Task: estimate the transition-state theory on optB88-vdW//r2SCAN+rVV10 result for the reaction [C5H13O2Si]* + Ru(tmm)(CO)3 → [C5H13O2Si]Ru(tmm)(CO)2* + CO (Ru(tmm)(CO)3 = tricarbonyl(trimethylenemethane)ruthenium) at a full inhibitor layer of trimethoxy(propyl)silane (bound by Si(nPr)(OMe)3 → SiC5H13O2* + CH2O* + ½ H2; 2.0 per nm²) on bare Mo(110) (1.54 nm² cell, gas at 10 Pa) (remark: not checked against measurements; from a constrained structure, not a true saddle; with estimated vibrations).
Answer: log10 of the rate constant from the adsorbed state in s⁻¹ at 250 °C -7.3

Q: What does transition-state theory on ωB97M-V//r2SCAN+rVV10 give for the reaction EtI → I* + C2H5* (EtI = iodoethane) on amorphous Al2O3 surface bearing 7.2 OH groups per nm² (1.11 nm² supercell, gas pressure 10 Pa) (remark: r2SCAN+rVV10 missed its lab check on sticking probabilities; one patch of a glass that a learned potential made; other bonds change too; the slab has a lower form; with estimated vibrations)?
A: The log10 of the rate constant from the adsorbed state in s⁻¹ at 250 °C is -2.3.

Task: estimate the transition-state theory on optB88-vdW//r2SCAN+rVV10 result for the reaction acetone → C3H6O(CH3)* (in which the surface's Si-C bond parts, with what it took from the surface in brackets) on SiOCH, modeled as methylated amorphous SiO2 with 2.8 Si-CH3 and 1.4 OH per nm² (1.45 nm² supercell, gas pressure 10 Pa) (remark: r2SCAN+rVV10 missed its lab check on sticking probabilities; one patch of a glass that a learned potential made; the slab may have a lower form; with estimated vibrations).
Answer: log10 of the rate constant from the adsorbed state in s⁻¹ at 250 °C -17.3

Q: What does transition-state theory on optB88-vdW//r2SCAN+rVV10 give for the reaction MoCp2H2 → MoH(C5H5)2* + H* (MoCp2H2 = bis(cyclopentadienyl)dihydridomolybdenum) on bare ruthenium(0001) (1.01 nm² supercell, gas pressure 10 Pa) (remark: r2SCAN+rVV10 missed its lab check on sticking probabilities; a higher saddle may lie on the way; a lower path may exist; a structure isn't fully relaxed; crowded by its periodic images; the adsorbed molecule has a nearly broken bond; with estimated vibrations)?
A: The log10 of the rate constant from the adsorbed state in s⁻¹ at 250 °C is -1.4.

Task: estimate the transition-state theory on HSE06-D3(BJ)//r2SCAN+rVV10 result for the reaction [C11H19O2]* + Hf(NMe2)4 → NMe2* + [C11H19O2]Hf(NMe2)3 (Hf(NMe2)4 = tetrakis(dimethylamido)hafnium) at a full inhibitor layer of 2,2,6,6-tetramethyl-3,5-heptanedione (enol) (bound by Hthd + NH2* → C11H19O2* + NH3; 1.7 per nm²) on amorphous Si3N4 with 4.3 NH2 and 4.3 NH per nm² (1.16 nm² cell, gas at 10 Pa) (remark: not checked against measurements; from a constrained structure, not a true saddle; its edge-sharing tetrahedra may be unusually reactive; one patch of a glass that a learned potential made; the slab has a lower form; with estimated vibrations).
Answer: log10 of the rate constant from the adsorbed state in s⁻¹ at 250 °C -61.4

Q: What does transition-state theory on optB88-vdW//r2SCAN+rVV10 give for the reaction Ru(acac)3 → Ru(acac)2* + acac* (Ru(acac)3 = tris(acetylacetonato)ruthenium) on amorphous TiO2 with 4.1 OH per nm² (1.46 nm² cell, gas at 10 Pa) (remark: r2SCAN+rVV10 missed its lab check on sticking probabilities; a lower, reacted state exists; one patch of a glass that a learned potential made; with estimated vibrations)?
A: The log10 of the rate constant from the adsorbed state in s⁻¹ at 250 °C is -1.3.

Task: estimate the transition-state theory on optB88-vdW//r2SCAN+rVV10 result for the reaction Hf(NEtMe)4 → C12H31HfN4* + H* (by C-H scission; Hf(NEtMe)4 = tetrakis(ethylmethylamido)hafnium) at a full inhibitor layer of acetylacetone (enol) (bound by Hacac → C5H7O2* + ½ H2; 2.7 per nm²) on bare Cu(111) (1.48 nm² cell, gas at 10 Pa) (remark: not checked against measurements; the inhibitors move aside, over an unknown barrier; with estimated vibrations).
Answer: log10 of the rate constant from the adsorbed state in s⁻¹ at 250 °C -2.3

Task: estimate the transition-state theory on HSE06-D3(BJ)//r2SCAN+rVV10 result for the reaction MoF6 → MoF5* + F* on amorphous WO3, OH coverage 4.1 nm⁻² (native WOx model) (1.46 nm² supercell, gas pressure 10 Pa) (remark: r2SCAN+rVV10 missed its lab check on sticking probabilities; from a constrained structure, not a true saddle; one patch of a glass that a learned potential made; with estimated vibrations).
Answer: log10 of the rate constant from the adsorbed state in s⁻¹ at 250 °C 13.0, log kb (base 10, backward reaction, s⁻¹) at 250 °C 10.9 and log10 of the site-normalised forward rate (s⁻¹) at 250 °C, reverse step neglected 4.1